At the PET-OMat-S (machine-learned potential) level, Rh4Cu3Ag2 (space group Imm2) shows an energy of formation of 0.18 eV per atom.
At the EAM (force field) level, Co2PdNi4 (space group I4mm) shows an elastic constant C44 of 100.8 GPa, a Poisson's ratio (Hill average) of 0.325, a longitudinal speed of sound in a polycrystal of 5.251 km/s, a transverse speed of sound in a polycrystal of 2.672 km/s and an elastic Debye temperature of 393.7 K.
At the DFT (PBEsol) level, Cs₂SO₃ (space group No. 164) shows a hole mass (harmonic mean over directions) of 2.146 m_e, a shear modulus (Hill average) of 7.82 GPa, a Young's modulus (Hill average) of 21.19 GPa, a Poisson's ratio (Hill average) of 0.355 and a longitudinal speed of sound in a polycrystal of 2.894 km/s.
According to rev-vdW-DF2, LaRu4Sb12 (space group Im-3) has a volume of 24.9 Å³ per atom.